Calculated properties

r²SCAN+rVV10 + SOC predicts that Cl adatom on a freestanding SnO monolayer (remark: one charge is never the lowest in HSE06 (negative U); such values missed their lab check) has an E(1+/0) - E_VBM of 1.41 eV, an E_CBM - E(1+/0) of 2.00 eV, a defect level ε(+1/0) with respect to the vacuum level of -4.45 eV, an E(0/1-) - E_VBM of 1.08 eV, an E_CBM - E(0/1-) of 2.33 eV and a defect level ε(0/-1) with respect to the vacuum level of -4.78 eV.

transition-state theory on rev-vdW-DF2 gives a single Pb atom adsorbed on the bare (001) surface of W2N in the tetragonal β-Mo2N structure (remark: the same calculation in r2SCAN+rVV10 missed its lab check on barriers; the surface is metastable, as it has a lower form) a single-path hopping rate in the most favourable direction at 25 °C of 7.6e-05 s⁻¹, a single-path hopping rate in the most favourable direction at 100 °C of 0.16 s⁻¹, a single-path hopping rate in the most favourable direction at 250 °C of 940 s⁻¹ and a single-path hopping rate in the most favourable direction at 400 °C of 120000 s⁻¹.

optB86b-vdW on r²SCAN geometries gives migration of the Ge interstitial in zirconium mononitride (Fm-3m) (remark: not checked against measurements) an Em (3D) of 3.03 eV and a solution energy at the highest saddle point, relative to bulk Ge of 11.15 eV.

LAK with a full core hole on r²SCAN geometries predicts that an O atom (neighbours Zn at 1.84 Å (which has 3 O), Ga at 1.85 Å (4 O), Zn at 1.89 Å (3 O); 2.8 Å from the defect) at an O vacancy (charge +2; the missing O was bonded to 1 In and 3 Zn; nearest metals In at 2.2 Å, Zn at 2.3 Å, Zn at 2.4 Å, Zn at 2.5 Å and Ga at 3.6 Å) in amorphous InGaZnO4 of low density (5.24 g/cm³) (remark: such values missed their lab check; a learned potential made the glass; includes a lasting rearrangement of the glass) has an oxygen K-edge absorption threshold shift ΔE relative to the same atom in the absence of the defect of -0.04 eV and a shift of the intensity-weighted mean energy of the O K-edge absorption vs. the same atom with the defect absent of 0.06 eV.

r2SCAN gives Mg on Si's site next to P on Si's site in α-quartz SiO2 (P3221) (net spin 1 μB at charge +2 and 0 μB at charge +1) (remark: it has rearranged away from the named sites; the spin is unsure; one charge would lose its carrier to a band; such energies were too low in their lab check) a vertical luminescence energy for conduction-band electron capture, initial defect charge +2 of 5.27 eV and an optical ionization energy (vertical) for hole detrapping from charge +2 of 1.34 eV.

r2SCAN gives a Zn atom (neighbours O at 1.88, 2.05, 2.07 and 2.41 Å; H at 1.80 Å; nearest metal In at 2.83 Å; 1.8 Å from the defect) at an O vacancy holding one H (charge -1; as H on metal; the missing O was bonded to 1 Ga and 2 Zn; nearest metals Zn at 1.6 Å, Ga at 1.6 Å, Zn at 2.6 Å, Zn at 2.7 Å and Zn at 3.4 Å) in non-crystalline In–Ga–Zn oxide with [In]:[Ga]:[Zn] = 2:1:1 (remark: not checked against measurements; a learned potential made the glass; it may ionize in a larger cell; metals trap two of the electrons, and in HSE06 such forms are almost never as stable as charge +1; without the cell's charged background, about 0.2 eV higher per unit of positive charge; with the core hole its sign may differ) an initial-state Zn 1s binding energy relative to the average for zinc in the defect-free film of 0.07 eV and an initial-state contribution to the Zn 1s binding energy shift, referenced to the same atom with no defect present of 0.37 eV.

RPBE//rev-vdW-DF2 predicts that the reaction RuO4* → RuO3* + O* on Ru/Si-terminated CsCl-type RuSi(110) precovered with 4.1 I per nm² (0.97 nm² cell) (remark: the surface itself rearranges; the layer rearranges into a higher form than its reference, and a lower one may exist; an earlier saddle may be higher; the top lies below the separated reactants or products) has an ETS − EIS, with the adsorbed reactant as initial state of -0.15 eV, an Ea,app (from the gas-phase reactant) of -1.62 eV and a difference in gas-referenced transition-state energy between the covered and clean surfaces (covered − clean) of 0.69 eV.

r²SCAN on HSE06 geometries gives a defect pair of Ca on the Ga site and Al on the Ga site in β-gallium(III) oxide (charge 0, spin 1/2, on the Ga site with 6 O at a mean 2.00 Å and the Ga site with 6 O at a mean 2.00 Å, about C1 symmetry, nucleus: O with 3 Ga at 1.84 to 1.96 Å, 2.89 Å from the atom with the most spin) (remark: in a test radical the isotropic part was over 25% off the all-electron value) a ¹⁷O A_iso of -11.5 MHz and an electron–nuclear dipolar coupling constant T for ¹⁷O (A∥ = A_iso + 2T) of -10.9 MHz.

PBEsol gives C at the Σ13 (431)[-111] symmetric tilt grain boundary in bcc W (one solute atom per 1.02 nm²) (remark: the same calculation in r2SCAN missed its lab check) a lowest segregation energy, referenced to an interstitial site in bulk W (negative values favour segregation) of -2.28 eV.

LAK on r²SCAN geometries gives a Zn atom (bonded to 4 O; to 5 O without the defect; 2.53 Å from the defect) at an O vacancy (charge +2; the missing O was bonded to 1 Ga and 3 Zn; nearest metals Zn at 2.3 Å, Zn at 2.5 Å, Zn at 2.6 Å, Ga at 2.8 Å and Zn at 3.2 Å) in non-crystalline In–Ga–Zn oxide with [In]:[Ga]:[Zn] = 1:3:6 (remark: such values missed their lab check; a learned potential made the glass; includes a lasting rearrangement of the glass) a ⁶⁷Zn C_Q of -15.0 MHz.

LC-ωPBE predicts that Si_2O≡Si dangling bond near the Si(001)/HfSiO4 interface (0.7 Å into the Si from interface 1, the upper (001) face of Si against HfSiO4, total charge 0, reaction: Si• + H2 → Si-H + H) (remark: one path at one site in one model; the same calculation in HSE06 missed its lab check) has a reaction energy for infinitely separated reactants and products of 0.86 eV.

ωB97M-V/SMD//B3LYP-D4 predicts that the first transition state in the aqueous cleavage of the Ge-Ge bond of Ge(GeH3)(OH)2-GeH3 (a cluster model of germanium) by F⁻ (4 further explicit waters, etchant at 1 mol/L, associative path; at this point: Ge-F forms) has a Ge-Ge Wiberg bond order (bond to the leaving group) of 0.93, a charge of the central Ge in Knizia's intrinsic atomic orbital scheme of 0.92 e, a leaving-germanium IAO charge of 0.24 e and a bond order (Wiberg) of the nascent Ge–F bond of 0.10.